Simulation summary

We ran r2SCAN meta-GGA on ZrNbMn$_2$ (I4/mmm) and found that its formation energy from the elements is 0.00 eV atom⁻¹.
When FeRh$_5$Cu$_2$ (I4/mmm) is calculated with r2SCAN meta-GGA, the Bader volume averaged over Fe sites is 9.6 Å3, the Bader volume averaged over Rh sites is 14.7 Å3 and the Bader volume averaged over Cu sites is 10.9 Å3.
When La$_3$Mg$_2$Pd$_3$In (Amm2) is calculated with r2SCAN meta-GGA (remark: metallic, and in good metals electrons carry most of the heat), the K/G is 2.79, the longitudinal elastic wave velocity (v$_l$) is 3.82 km s⁻¹, the transverse speed of sound is 1.88 km s⁻¹, the mean sound speed is 2.11 km s⁻¹, the Debye temp. is 217 K and the κ$_L$,min is 0.50 W m⁻¹ K⁻¹.
We ran r2SCAN meta-GGA on Sr2Pd3AsP2 (Immm) and found that its Bader volume averaged over Sr sites is 17.7 Å3, its Bader volume averaged over Pd sites is 20.3 Å3, its Bader volume averaged over As sites is 20.8 Å3 and its Bader volume averaged over P sites is 20.6 Å3.